First-principles data

α-Al2O3 (space group R-3c), aluminum-site manganese, charge +1, spin 3/2, about C3 symmetry, nucleus: Al with 6 O at 1.84 to 1.99 Å, 2.82 Å from the atom with the most spin, mean of 3 alike | HSE (remark: the isotropic part lacks core polarization) | ²⁷Al principal hyperfine constant Aii (smallest in magnitude) 3.27 MHz | intermediate-magnitude principal component of A(²⁷Al) 3.29 MHz | largest-magnitude principal value of the ²⁷Al hyperfine tensor 6.42 MHz
wurtzite AlN, aluminum-site zirconium, charge -1, spin 1, about C3v symmetry, nucleus: Al with 4 N at 1.83 to 1.90 Å, 3.2 Å from the atom with the most spin, mean of 6 alike | HSE (remark: the isotropic part lacks core polarization) | ²⁷Al principal hyperfine constant Aii (smallest in magnitude) 8.78 MHz | intermediate-magnitude principal component of A(²⁷Al) 9.98 MHz | largest-magnitude principal value of the ²⁷Al hyperfine tensor 11.2 MHz